DFT results

Task: estimate the RPBE ΔSCF on r2SCAN+rVV10 geometries result for an Ir atom (bonded to 5 C, and to O and 3 Ir of the surface) of intact adsorbed (1,3-cyclohexadiene)(methylcyclopentadienyl)iridium on 0.25 ML O(fcc)/Ir(111)-(2×2) (surface concentration Γ = 0.98 nm⁻²) (remark: its lab check passed, but had no case like this; partly dissociated, with a bond stretched by over 18%; a bond of the surface opens; less sure for a transition metal in a compound).
Answer: Ir 4f7/2 BE (vs. EF, one-point calibration to experiment) 61.11 eV and ΔEB(Ir 4f7/2) relative to the substrate line 0.30 eV